[HSE06 ΔSCF on r2SCAN geometries] amorphous InGaZnO4 of low density (4.75 g/cm³), In atom (neighbours O at 2.03, 2.12 and 2.17 Å; H at 1.71 Å; nearest metal Zn at 3.03 Å; 1.71 Å from the defect) at an O vacancy holding two H (charge 0; as two H on metals; the missing O was bonded to 2 In and 1 Zn; nearest metals In at 2.1 Å, In at 2.5 Å, Zn at 2.5 Å, Zn at 2.6 Å and Zn at 3.7 Å) (remark: not checked against measurements; a learned potential made the glass): In 3d BE shift vs. mean In BE of the defect-free film = 0.23 eV
[r2SCAN+rVV10] non-crystalline SiO₂ with 4.1 surface OH groups per square nanometer, reaction Ru(PhEt)(Et-chd) → Ru(PhEt)* + Et-chd (with further changes of bonds; Ru(PhEt)(Et-chd) = (1-ethyl-1,4-cyclohexadiene)(ethylbenzene)ruthenium), 1.45 nm² cell (remark: this method missed its lab check on barriers; a higher saddle may lie on the way; a lower path may exist; one patch of a glass that a learned potential made; other bonds change too; the products lie above the transition state; the slab has a lower form): ΔETS (vs. separated reactants) = 0.31 eV